## As₂S₂Se (space group I4₁md, #109)
r²SCAN+D3(BJ) results
mean electron mass: 1.85 electron masses

## ordered Na₂Se₂.₅S₀.₅ (space group Cm, #8)
r²SCAN+rVV10 results
remark: doubtful
mean electron mass: 0.43 electron masses

## V₂LuYO₈ (space group I-4, #82)
GGA-PBE results
mean electron mass: 2.48 electron masses

## Cr₂F₃Cl₃ (space group R3, #146)
rev-vdW-DF2 results
mean electron mass: 4.29 electron masses

## ordered Sn₀.₂Ge₀.₈S₀.₂Te₀.₈ (space group Cm, #8)
GLLB-SC results
mean electron mass: 0.19 electron masses

## La₂O₂Bi₂Se₃S, freestanding sheet
GGA-PBE results
mean electron mass: 0.13 electron masses

## BN (space group P-6m2, #187), freestanding sheet, 1L nanosheet
GGA-PBEsol results
mean electron mass: 0.93 electron masses

## Ag₆InLiO₄ (space group R-3m, #166)
GGA-PBE results
mean electron mass: 0.33 electron masses

## high-temperature tetragonal NbPO₅
LAK results
mean electron mass: 1.78 electron masses

## BiBa₆Na₂SbO₁₂ (space group R-3, #148)
PBE+D3 results
mean electron mass: 0.68 electron masses

## ordered PbBiFeZr₀.₅Ti₀.₅O₆ (space group C2, #5)
GGA-PBEsol results
remark: not the ground state
mean electron mass: 1.43 electron masses

## ordered In₀.₃₇₅Al₀.₁₂₅Ga₀.₅As (space group Pm, #6)
r²SCAN results
mean electron mass: 0.06 electron masses

## GaAl₂F₉ (space group P-3m1, #164)
DFT-LDA results
mean electron mass: 0.57 electron masses

## Tl4In3GaSe8 (space group P-42m)
GGA-PBEsol results
mean electron mass: 0.37 electron masses

## PbSrF₄ (space group R-3m, #166)
GGA-PBE results
mean electron mass: 0.60 electron masses

## BaSrGaVO6 (space group F-43m)
PBEsol+U results
mean electron mass: 1.62 electron masses

## ordered Hf₀.₅Zr₀.₅NiSn (space group R3m, #160)
GGA-PBE results
mean electron mass: 0.54 electron masses

## Sn3SiO8 (space group Immm)
mBJ results
mean electron mass: 0.31 electron masses

## BiSbS3 (space group P21/m), sheet, 1 layer
r²SCAN results
mean electron mass: 0.18 electron masses

## Sn₃ZrSe₃S₅ (space group P1, #1)
r²SCAN+D3(BJ) results
mean electron mass: 0.49 electron masses

## Ga3Al5Sb3As5 (space group Cm)
TPSS results
mean electron mass: 0.06 electron masses

## ordered Mg₀.₂₅Zn₀.₃₇₅Cd₀.₃₇₅O (space group Pm, #6)
GGA-PBEsol results
mean electron mass: 0.13 electron masses

## ordered Mg₀.₂₅Cd₀.₇₅S₀.₅Se₀.₅ (space group Cm, #8)
GGA-PBEsol results
mean electron mass: 0.12 electron masses

## Ba2HfZrO6 (space group P4/mmm)
r²SCAN results
mean electron mass: 0.53 electron masses

## ordered Ba₀.₅Sr₀.₅CdAs₂O₇ (space group P1, #1)
DFT-LDA results
mean electron mass: 0.36 electron masses

## ordered Hf₀.₅Zr₀.₂₅Ti₀.₂₅NBr (space group Fmm2, #42), freestanding sheet, 1L nanosheet
PBE+D3(BJ) results
mean electron mass: 0.34 electron masses

## MoZrTeO₈ (space group P3m1, #156), freestanding sheet, 2 ML
GGA-PBE results
mean electron mass: 2.26 electron masses

## InScCdSe₄ (space group P222, #16)
DFT-LDA results
mean electron mass: 0.23 electron masses

## CdPb₃SeTe₃ (space group Amm2, #38)
GGA-PBEsol results
mean electron mass: 0.21 electron masses

## Si₂GeS₆ (space group C2, #5)
r²SCAN results
remark: doubtful
mean electron mass: 0.65 electron masses

## delafossite InAgO₂
revPBE+D3(BJ) results
mean electron mass: 0.28 electron masses

## Al4NAs3 (space group I-42m)
GGA-PBE results
mean electron mass: 0.15 electron masses